Simulation summary

PBE run on Ba2MnSnO6 (barium manganese tin oxide) (P-3m1), uniaxial [0001] strain of +0.5% finished: a-axis lattice constant = 5.894 Å, lattice constant c = 5.300 Å, mass density = 5.670 g/cm3, ⟨dNN⟩ = 2.139 Å, shortest Sn–neighbor distance in the first coordination shell = 2.109 Å, maximum distance from Sn to its first-shell neighbors = 2.109 Å
PBE run on FePtNi (P3m1), -0.5% biaxial strain in the (0001) plane finished: a-axis lattice constant = 2.660 Å, lattice constant c = 6.385 Å, mass density = 13.14 g/cm3, ⟨dNN⟩ = 2.543 Å, shortest Pt–neighbor distance in the first coordination shell = 2.660 Å, maximum distance from Pt to its first-shell neighbors = 2.707 Å
PBEsol run on Co-In compound Co2In (P63/mmc), pressure: 16 GPa finished: a-axis lattice constant = 4.172 Å, lattice constant c = 4.904 Å, mass density = 10.46 g/cm3, ⟨dNN⟩ = 2.423 Å, average In-site bond length (11 nearest neighbors) = 2.577 Å
PBEsol run on Ag-Cu-In compound AgCuIn2 (Pmmm) finished: a-axis lattice constant = 3.022 Å, unit-cell edge length b = 3.715 Å, lattice constant c = 6.535 Å, mass density = 9.077 g/cm3, ⟨dNN⟩ = 2.870 Å
PBEsol run on ScGaS2Se (P2/m) finished: a-axis lattice constant = 3.920 Å, unit-cell edge length b = 3.501 Å, lattice constant c = 7.967 Å, mass density = 3.965 g/cm3, ⟨dNN⟩ = 2.453 Å, conventional-cell β = 99.07 degrees
r²SCAN run on ordered InTe0.5S0.5 (Fmmm), +3% isotropic strain within the (010) plane finished: a-axis lattice constant = 7.195 Å, unit-cell edge length b = 11.52 Å, lattice constant c = 12.12 Å, mass density = 5.146 g/cm3, ⟨dNN⟩ = 2.864 Å, shortest Te–neighbor distance in the first coordination shell = 2.836 Å
PBE+D3(BJ) run on S (P3221) (remark: doubtful) finished: a-axis lattice constant = 4.327 Å
PBEsol run on Ba2SrCaTi4O12 (I4/mmm) finished: a-axis lattice constant = 7.867 Å, lattice constant c = 7.834 Å, mass density = 5.382 g/cm3, ⟨dNN⟩ = 2.120 Å, shortest Ca–neighbor distance in the first coordination shell = 2.712 Å, maximum distance from Ca to its first-shell neighbors = 2.836 Å
PBE run on Co-Al compound Co3Al (P-3m1) finished: a-axis lattice constant = 2.593 Å, lattice constant c = 7.939 Å, mass density = 7.322 g/cm3, ⟨dNN⟩ = 2.474 Å, shortest Al–neighbor distance in the first coordination shell = 2.510 Å, maximum distance from Al to its first-shell neighbors = 2.593 Å
r²SCAN run on Mo-Ru compound MoRu (P-6m2), pressure: 7.5 GPa finished: a-axis lattice constant = 2.730 Å, lattice constant c = 4.393 Å, mass density = 11.54 g/cm3, ⟨dNN⟩ = 2.703 Å, shortest Ru–neighbor distance in the first coordination shell = 2.703 Å, maximum distance from Ru to its first-shell neighbors = 2.730 Å
PBE run on MnCoOS (Cm), uniaxial [010] strain of -1% finished: a-axis lattice constant = 5.966 Å, unit-cell edge length b = 3.260 Å, lattice constant c = 5.636 Å, mass density = 4.934 g/cm3, ⟨dNN⟩ = 2.007 Å, shortest Mn–neighbor distance in the first coordination shell = 1.995 Å
PBEsol run on ordered Sc0.8In0.2N (C2/m), uniaxial [010] strain of -1% finished: a-axis lattice constant = 10.55 Å, unit-cell edge length b = 3.162 Å, lattice constant c = 7.805 Å, mass density = 5.330 g/cm3, ⟨dNN⟩ = 2.206 Å, shortest In–neighbor distance in the first coordination shell = 2.299 Å
PBEsol run on Au2MgSnTe4 (gold magnesium tin telluride) (I-42m), pressure: 1 GPa finished: a-axis lattice constant = 6.361 Å, lattice constant c = 12.51 Å, mass density = 6.872 g/cm3, ⟨dNN⟩ = 2.714 Å, average Mg-site bond length (4 nearest neighbors) = 2.794 Å
PBE+U run on Gd2Au6Tl3 (R-3c) finished: a-axis lattice constant = 8.648 Å, lattice constant c = 24.30 Å
PBE run on LaNiAl (Pnma) finished: a-axis lattice constant = 7.158 Å, unit-cell edge length b = 4.205 Å, lattice constant c = 15.96 Å
PBE run on Lu-Mn-Ni-In compound LuMnNi4In2 (R-3m), -0.8% isotropic strain within the (0001) plane finished: a-axis lattice constant = 4.367 Å, lattice constant c = 22.01 Å, mass density = 9.517 g/cm3, ⟨dNN⟩ = 2.610 Å, shortest Ni–neighbor distance in the first coordination shell = 2.543 Å, maximum distance from Ni to its first-shell neighbors = 3.054 Å